Calculated properties

Q: What does rev-vdW-DF2 give for gaseous InC12H27O3 in the saturated vapor over solid In2(OtBu)6 (molecular crystal, P-1, 1 formula unit per primitive cell, disordered crystal approximated by an ordered cell) (remark: this method missed its lab check on differences between like compounds; melting and decomposition are ignored; this method overstates metal-organics' vapor pressures, on average over tenfold; a very soft mode may overstate the entropy and pressure; this functional's sublimation energies depend on the pseudopotentials)?
A: The mol. frac. at temp. where VP is 1 Torr is 1.9e-05.

Q: What does r2SCAN-D4//rev-vdW-DF2 give for gaseous Ag2(C10H19N2)2 in the saturated vapor over solid Ag2(C10H19N2)2 (C10H19N2 has SMILES CC(C)(C)N=C1CCC(C)(C)[N-]1) (molecular solid, P21/c, 2 f.u. per primitive cell) (remark: the same calculation in rev-vdW-DF2 missed its lab check on differences between like compounds; melting and decomposition are ignored; this method overstates metal-organics' vapor pressures, on average over tenfold; a very soft mode may overstate the entropy and pressure)?
A: The mol. frac. at temp. where VP is 1 Torr is 1.

Task: estimate the r2SCAN+rVV10//rev-vdW-DF2 result for gaseous ZrC10H27N3Si in the saturated vapor over solid Zr2(C6H15NSi)2(NMe2)4 (C6H15NSi has SMILES CC[Si]([N-2])(CC)CC) (molecular crystal, P21/c symmetry, primitive-cell Z = 2, hypothetical structure with the Ti analogue as template) (remark: the same calculation in rev-vdW-DF2 missed its lab check on differences between like compounds; melting and decomposition are ignored).
Answer: mol. frac. at temp. where VP is 1 Torr 4.6e-20

Q: What does PBE0-D4//rev-vdW-DF2 give for gaseous In2(C5H10N)2(Me)4 in the saturated vapor over solid In2(C5H10N)2(Me)4 (C5H10N has SMILES [NH-]C1CCCC1) (molecular crystal, space group P21, hypothetical packing copied from the Al analogue) (remark: the same calculation in rev-vdW-DF2 missed its lab check on differences between like compounds; melting and decomposition are ignored; this method overstates metal-organics' vapor pressures, on average over tenfold; the real compound may be bridged, and far less volatile)?
A: The mol. frac. at temp. where VP is 1 Torr is 1.